compound, symmetry, method, remark, result
tetragonal AlEuSr2, P4mm, HSE, -, DOS near EF (about ±0.2 eV) 0.566 states/eV per atom; near-EF spin polarization -2.05 %; Voigt–Reuss–Hill shear modulus 13.01 GPa; Young's modulus (Voigt–Reuss–Hill average) 31.28 GPa; elastic modulus C11 37.65 GPa; elastic modulus C12 5.49 GPa
cubic PbPdTi, F-43m, PET-OMAD-S (machine-learned potential), without LO-TO splitting, ω_max(Γ) 198 cm⁻¹